Calculated properties

Formula & Space group & Case & expt. & Functional & Remark & Result \\
\hline
Cr3N4Ta4W & Amm2, #38 & - & - & DFT-HSE06 & - & N(E) within ~0.4 eV of E_F 0.240 states/eV per atom \\
Bi2FeO6 & Pnnm, #58 & at 10 GPa & - & DFT-r2SCAN & - & net spin moment 0.15 μ_B/atom \\
Ag2InSbSe4 & Cmme, #67 & - & - & OFR2 & - & N(E) within ~0.4 eV of E_F 0.241 states/eV per atom \\
BrH3Pb2 & P-3m1, #164 & - & - & SevenNet-0 (machine-learned potential) & doubtful: it relaxed to a cell whose proportions differ from the given one's by over 8% & formation enthalpy 0.10 eV atom⁻¹ \\
CdO4U & R-3m, #166 & +3% biaxial strain in the (0001) plane & - & DFT-r2SCAN & - & static relative permittivity 22.9 \\
BaCo2Sn2 & I4/mmm & - & - & DFT-r2SCAN & doubtful: it includes the strain energy of another functional's geometry & formation enthalpy -0.09 eV atom⁻¹ \\
GaInPSb & Pmmm, #47 & on the lattice of InGaAsSb & - & LDA (VWN) & - & N(E) within ~0.2 eV of E_F 0.505 states/eV per atom; average Fermi velocity 6.892 10⁵ m/s \\
Ga2STi6 & Fm-3m, #225 & - & - & DFT-PBEsol & doubtful: the gap is so narrow that the bands may be crossed or inverted & calculated bandgap 0.12 eV \\
SiSe2 & C2 & - & SiSe2 (phase not stated): band gap = 2.4 eV & DFT-HSE06 & - & calculated bandgap 3.17 eV \\
Al3As3BSb & Amm2, #38 & -1% uniaxial strain along [001] & - & DFT-HSE06 & - & longest center-to-vertex distance in the Sb coordination polyhedron 2.645 angstrom; mean lateral strain ε_lat 0.310 % \\
ClI3Mo & P63mc, #186 & on the lattice of HfClI3 & - & r²SCAN+D3(BJ) & - & net spin moment 0.40 μ_B/atom \\
Mn4TiW & F-43m, #216 & - & - & RPA@PBEsol & doubtful: it includes the strain energy of another functional's geometry & formation enthalpy -0.12 eV atom⁻¹ \\
SnU & R-3m, #166 & +2.4% uniaxial strain along [0001], other dimensions held & - & DFT-PBEsol & - & wavenumber of the lowest-lying optical phonon at the Brillouin zone centre (negative if imaginary) 54.81 1/cm \\
tetragonal CHN & I4mm & - & - & rVV10 & without LO-TO splitting & highest-frequency Γ mode without LO–TO splitting 3110 1/cm \\
HfSe3TaTe & Pm, #6 & - & - & rVV10 & - & N(E) within ~0.4 eV of E_F 0.466 states/eV per atom \\
Co2Cu & P-3m1, #164 & - & - & DFT-r2SCAN & doubtful: it includes the strain energy of another functional's geometry & formation enthalpy 0.08 eV atom⁻¹ \\
CaBe2Ge2-type Co2P2U & - & - & - & DFT-r2SCAN & - & N(E) within ~0.2 eV of E_F 0.428 states/eV per atom; spin polarisation near the Fermi level 54.77 %; modulus of rigidity (Hill average) 93.53 GPa; E_Hill 240.7 GPa; elastic stiffness constant C11 314.5 GPa; elastic stiffness constant C12 106.8 GPa \\
Co7Pt & Fm-3m & - & - & DFT-PBEsol & - & calculated bandgap 0.00 eV \\
HfNbPtS6 & P3m1 & +2% uniaxial strain along [11-20] & - & DFT (LDA) & - & N(E) within ~0.2 eV of E_F 0.289 states/eV per atom \\
AgCuSe4SnZn & C2, #5 & C2 order & - & DFT (LDA) & doubtful: it includes the strain energy of another functional's geometry & relative energy vs. I-4 ordering -1.262 meV atom⁻¹ \\
NiSe4W & P2/c, #13 & +0.75% uniaxial strain along [100] & - & DFT-r2SCAN & - & longest center-to-vertex distance in the Ni coordination polyhedron 2.449 angstrom; mean lateral strain ε_lat -0.307 % \\
HNbS2 & R3m, #160 & - & - & r²SCAN+D3(BJ) & - & harmonic mean of the directional hole effective masses 0.910 m_0; modulus of rigidity (Hill average) 38.45 GPa; E_Hill 95.15 GPa; elastic stiffness constant C11 242.6 GPa; elastic stiffness constant C12 75.16 GPa \\
C28H26Pb2 & P-1 & - & - & r²SCAN+D3(BJ) & - & formation enthalpy 0.09 eV atom⁻¹ \\
AlGaYZn2 & Pma2, #28 & - & - & DFT-PBEsol & - & formation enthalpy -0.43 eV atom⁻¹ \\